DFT results

1. clean (111) surface of bixbyite In2O3, reaction In(tfac)* + Htfac(g) → In(tfac)2* + H* (on O) (tfac = trifluoroacetylacetonate) at a top In atom (originally bonded to 5 O), 1.78 nm² cell: r²SCAN+rVV10 (remark: not checked against measurements; a state may be metastable) energy change on ligand uptake -1.56 eV
2. Rh(111) slab with an adatom, reaction RhCl2(PMe3)* + PMe3(g) → RhCl2(PMe3)2* at the added Rh atom (originally bonded to 3 Rh), 1.55 nm² cell: r²SCAN+rVV10 (remark: not checked against measurements; a state may be metastable; its electronic state is in doubt; r2SCAN+rVV10's magnetism here may be an artefact) energy change on ligand uptake -1.86 eV
3. chlorine-terminated m-HfO2(-111) with a Cl surface density of 9.2 nm⁻², reaction Hf(THF)* + THF(g) → Hf(THF)2* at a top Hf atom (originally bonded to 4 O and 3 Cl), 1.31 nm² cell: r²SCAN+rVV10 (remark: not checked against measurements; a state may be metastable; crowded by its periodic images; includes the strain of a crowded layer; may include a rearrangement of the surface) energy change on ligand uptake -0.78 eV
4. (100)-oriented β-ZrF4 surface, reaction Zr(py)* + pyridine(g) → Zr(py)2* (py = pyridine) at a top Zr atom (originally bonded to 6 F), 1.54 nm² cell: ωB97M-V//r²SCAN+rVV10 (remark: not checked against measurements; a state may be metastable) energy change on ligand uptake -1.18 eV
5. (100) HfF4 surface, reaction Hf* + F* + Si(CH3)3(OCH3)(g) → Hf(OCH3)* + SiF(CH3)3(g) at a top Hf atom (originally bonded to 6 F), 1.52 nm² cell: r²SCAN+rVV10 (remark: not checked against measurements) energy change on ligand uptake -0.59 eV
6. δ-ZnCl2(100), reaction Zn* + PMe3(g) → Zn(PMe3)* at a top Zn atom (originally bonded to 4 Cl), 1.82 nm² cell: RPBE//r²SCAN+rVV10 (remark: not checked against measurements) energy change on ligand uptake -0.26 eV
7. α-AlF3(01-12) at its fivefold site, reaction AlI* + F* + HI(g) → AlI2* + HF(g) at a top Al atom (originally bonded to 5 F), 1.92 nm² cell: rev-vdW-DF2//r²SCAN+rVV10 (remark: not checked against measurements; a state may be metastable) energy change on ligand uptake 1.24 eV
8. (0001) LaF3 surface, reaction La* + F* + Al(CH3)3(g) → La(CH3)* + AlF(CH3)2(g) at a top La atom (originally bonded to 9 F), 1.33 nm² cell: RPBE//r²SCAN+rVV10 (remark: not checked against measurements) energy change on ligand uptake 1.03 eV
9. clean NiO(100) surface, reaction Ni* + Hacnac(g) → Ni(acnac)* + H* (on O) (acnac = 4-iminopent-2-en-2-olate) at a top Ni atom (originally bonded to 5 O), 1.38 nm² cell: ωB97M-V//r²SCAN+rVV10 (remark: not checked against measurements) energy change on ligand uptake -1.10 eV
10. (10-10) LaCl3 surface, reaction La* + Cl* + Hhfac(g) → La(hfac)* + HCl(g) at a top La atom (originally bonded to 8 Cl), 1.96 nm² cell: ωB97M-V//r²SCAN+rVV10 (remark: not checked against measurements) energy change on ligand uptake -0.21 eV
11. fluorinated wurtzite ZnO (10-10) surface with an F coverage of 11.9 nm⁻², reaction Zn* + DME(g) → Zn(DME)* (DME = 1,2-dimethoxyethane) at a top Zn atom (originally bonded to 4 F and 1 O), 1.34 nm² cell: r²SCAN+rVV10 (remark: not checked against measurements; the surface is metastable, as it has a lower form) energy change on ligand uptake -1.37 eV
12. unmodified α-Al2O3(0001) surface, reaction Al* + CF3COOH(g) → Al(CF3COO)* + H* (on O) at a top Al atom (originally bonded to 3 O), 1.37 nm² cell: RPBE//r²SCAN+rVV10 (remark: not checked against measurements) energy change on ligand uptake -1.42 eV
13. ScF3(100) at its fivefold site, reaction ScBr* + F* + SiBr4(g) → ScBr2* + SiFBr3(g) at a top Sc atom (originally bonded to 5 F), 1.62 nm² cell: HSE06-D3(BJ)//r²SCAN+rVV10 (remark: not checked against measurements; a state may be metastable) energy change on ligand uptake -0.39 eV
14. fluorinated m-ZrO2(-111), F areal density 18.0 × 10¹⁴ cm⁻², reaction Zr(CH3)2* + F* + CH4(g) → Zr(CH3)3* + HF(g) at a top Zr atom (originally bonded to already come out onto the surface, 6.4 Å from its site, and has 6 F), in a rebuilt form of the surface, 1.33 nm² cell: ωB97M-V//r²SCAN+rVV10 (remark: not checked against measurements; includes a rearrangement of the surface; the surface has many rebuilt forms, and lower ones may exist; the surface is metastable, as it has a lower form) energy change on ligand uptake 2.65 eV
15. (100)-oriented β-ZrF4 surface, reaction Zr(NH2)* + F* + NH3(g) → Zr(NH2)2* + HF(g) at a top Zr atom (originally bonded to 6 F), 1.54 nm² cell: rev-vdW-DF2//r²SCAN+rVV10 (remark: not checked against measurements; a state may be metastable) energy change on ligand uptake 0.90 eV
16. fluorinated β-Ga2O3(010) with 11.6 F/nm², reaction GaBr* + F* + HBr(g) → GaBr2* + HF(g) at a top Ga atom (originally bonded to 3 F and 2 O), 1.37 nm² cell: HSE06-D3(BJ)//r²SCAN+rVV10 (remark: not checked against measurements; a state may be metastable; the surface is metastable, as it has a lower form) energy change on ligand uptake -0.22 eV
17. amorphous SiO2 with 1.4 free OH per nm², reaction Si* + CF3COOH(g) → Si(CF3COO)* + H* (on O) at a top Si atom (originally bonded to 4 O), 1.45 nm² cell: r²SCAN+rVV10 (remark: not checked against measurements; one patch of a glass that a learned potential made; the site is in a strained three-membered ring; the surface is metastable, as it has a lower form) energy change on ligand uptake -1.73 eV
18. amorphous form of AlOF, reaction Al* + pyridine(g) → Al(py)* (py = pyridine) at a top Al atom (originally bonded to 4 F and 2 O), in a rebuilt form of the surface, 1.39 nm² cell: RPBE//r²SCAN+rVV10 (remark: not checked against measurements; a state may be metastable; one site of one small amorphous model) energy change on ligand uptake -0.29 eV
19. (110) CuI surface, reaction Cu* + CO(g) → Cu(CO)* at a top Cu atom (originally bonded to 3 I), 1.52 nm² cell: HSE06-D3(BJ)//r²SCAN+rVV10 (remark: not checked against measurements) energy change on ligand uptake -0.72 eV
20. bare anatase TiO2(101), reaction Ti(acac)2* + Hacac(g) → Ti(acac)3* + H* (on O) at a top Ti atom (originally bonded to 5 O), 1.55 nm² cell: ωB97M-V//r²SCAN+rVV10 (remark: not checked against measurements; a state may be metastable; crowded by its periodic images) energy change on ligand uptake -0.72 eV